{"formula": "electron-induced dipolar dissociation of gaseous MoF2Cl4 into Cl⁻ and MoF2Cl3⁺", "xc": "CCSD(T)//ωB97X-D3(BJ)", "remark": "not checked against measurements; some of this molecule's thresholds have a large triples correction", "minimum energy thermochemically required for the reaction at 0 K [eV]": 7.28}
{"formula": "normal Si-Si bond near the interface between SiO2 and Si0.75Ge0.25(001) strained to the Si lattice constant", "case": "1.5 Å into the Si0.75Ge0.25 from interface 1, at a site bonded to 1 O + 3 Si, Fermi level at the VBM of Si0.75Ge0.25", "xc": "r2SCAN", "remark": "one site in one model; not checked against measurements", "E_f(q = +2) relative to the neutral as-built site [eV]": 2.09, "E_f(q = 0) relative to the neutral as-built site [eV]": 0.00}
{"formula": "HfSiO4 in the amorphous state", "case": "reaction Si-O + H2S → Si-SH + H-O of one molecule with one Si-O bond, at a representative 1.65 Å Si–O bond, with the attacked Si coordinated by 4 O, and the leaving O by 1 Si and 2 Hf at 95° and 127° to that bond", "xc": "PBE0-D3(BJ) on r2SCAN+rVV10 geometries", "remark": "a learned potential made the glass; the molecule splits at another bond first", "calculated supercell band gap at Γ in the product state [eV]": 6.46}
{"formula": "amorphous oxide with a metal composition of In:Ga:Zn = 5:1:6", "case": "O atom (bonded to 2 In and 1 Zn; 2.72 Å from the defect) at an O vacancy holding one H (charge +1; as H on metal; the missing O was bonded to 2 In and 2 Zn; nearest metals Zn at 1.7 Å, In at 2.0 Å, In at 2.6 Å, Zn at 2.8 Å and Zn at 3.0 Å)", "xc": "r2SCAN", "remark": "such values missed their lab check; a learned potential made the glass", "¹⁷O quadrupolar coupling constant C_Q [MHz]": 4.36, "asymmetry parameter of the nuclear quadrupole interaction": 0.38}
{"formula": "arsenic dangling-bond site (2 Ga + 1 In back bonds) with extra H near the interface that Al2O3 forms with the (110) surface of In0.5Ga0.5As", "case": "0.6 Å into In0.5Ga0.5As from interface 1 (top (110) face of In0.5Ga0.5As, in contact with Al2O3)", "xc": "HSE06", "remark": "one site in one model; this method missed its lab check", "isotropic part of the 75As hyperfine tensor at the atom with the largest spin, charge state +1 [MHz]": 26.6}
{"formula": "single W adatom on a single pseudomorphic layer of Ir on Cu(111)", "xc": "r2SCAN+rVV10", "remark": "not checked against measurements; the search for paths was incomplete; the adatom is metastable, as it's lower once it enters or rearranges the surface; a saddle lies slightly off the traced path; the adatom is partly embedded, or the surface buckles under it; the added element's arrangement is assumed", "hopping diffusion barrier E_hop along the lowest-barrier direction [eV]": 0.469, "barrier for replacement of a surface-layer atom by the adatom (exchange process) [eV]": 0.636}
{"formula": "aqueous conversion of [V(C2H5NO2)(OH)(H2O)4]²⁺ (octahedral, triplet, ligand bound by 1 carboxyl O, protonated at amine N) to [V(C2H5NO2)(OH)(H2O)3]²⁺ (octahedral, triplet, ligand bound by 2 carboxyl O, protonated at amine N)", "case": "balanced by liquid water; ligand, in any protonation state: glycinate", "xc": "r2SCAN-D4/SMD//B3LYP-D4 with no outer waters", "remark": "not checked against measurements", "standard Gibbs free energy change at 25 °C [kJ mol⁻¹]": 13.5}
{"formula": "a 5-atom Nb cluster on bare RuAl(110)", "case": "unreacted with the surface", "xc": "RPBE", "remark": "the same calculation in r2SCAN+rVV10 missed its lab check", "heaped or upright form energy, taken relative to the flat-lying form [eV]": 0.80}
{"formula": "TiSi2", "sg": "Cmcm", "case": "I diffusing interstitially, resting state: I_Si + kicked-out Si", "xc": "r2SCAN", "remark": "not checked against measurements; the lowest interstitial has a host atom off its site, which may take a high barrier to reach; the small cell strains the interstitial, raising its energy; the small cell strains the saddle, raising its energy; a lower path may have been missed; reaching this path from the most stable site may cost more", "Em in the (010) plane (w/o ZPE) [eV]": 2.34, "(010) in-plane migration barrier with zero-point correction [eV]": 2.33}
{"formula": "monoclinic HfO2", "sg": "P21/c", "case": "interstitial H next to S incorporated on the O sublattice, O site, CN = 3 (Hf), d_avg = 2.08 Å, M = 1 μB (q = 0), 0 μB (q = -1)", "xc": "HISS", "remark": "one charge is never the lowest (negative U); such barriers missed their lab check, and real ones can be far lower", "classical electron-capture energy barrier from the crossing of the configuration-coordinate curves, initial charge 0 [eV]": 0.17, "ΔEb for e⁻ capture (Marcus), initial charge state 0 [eV]": 0.24}
{"formula": "amorphous Ga2O3", "case": "O atom (bonded to 3 Ga; 2.70 Å from the defect) at an O vacancy holding one H (charge +1; as H on metal; the missing O was bonded to 3 Ga; nearest metals Ga at 1.9 Å, Ga at 2.0 Å, Ga at 2.4 Å, Ga at 2.8 Å and Ga at 3.6 Å)", "xc": "HSE06 on r2SCAN geometries", "remark": "such values missed their lab check; a learned potential made the glass", "¹⁷O quadrupolar coupling constant C_Q [MHz]": 6.09}
{"formula": "dissociative (e,2e) reaction of gas-phase MgCl(NiPr2) leading to neutral Mg(NiPr2) and the Cl⁺ ion", "xc": "r2SCAN-D4//ωB97X-D3(BJ)", "remark": "not checked against measurements", "minimum energy thermochemically required for the reaction at 0 K [eV]": 17.90}